DFT results

Ag2 Ga1 Rb3 S4 (Pna21); Boltzmann equation in r²SCAN+rVV10; wave-like tunneling fraction of the lattice thermal conductivity at 300 K from r2SCAN with van der Waals corrections: 40 %; lattice thermal conductivity anisotropy ratio κ_max/κ_min at 300 K (BTE, r2SCAN): 1.26; κ_lat along the lowest-conductivity axis (T = 300 K, BTE, r²SCAN): 0.40 W/(m K); mean phonon Γ/ω (r2SCAN+vdW, 300 K): 4.9 %; orientation-averaged phonon thermal conductivity at 300 K from r²SCAN Boltzmann transport calculations: 0.43 W/(m K)
B2 F2 O7 P2 (P1); r²SCAN; net spin moment: 0.00 Bohr magnetons per atom